crystal	space group	theory	remark	energy relative to the composition-weighted average of AlSCl and AlSeCl in their P3m1 forms [meV per atom]
trigonal Al4SeS3Cl4	P3m1, #156	PBEsol+D3	doubtful: it includes the strain energy of another functional's geometry	1.987
trigonal Al4Se3SCl4	P3m1, #156	PBEsol+D3	doubtful: it includes the strain energy of another functional's geometry	1.871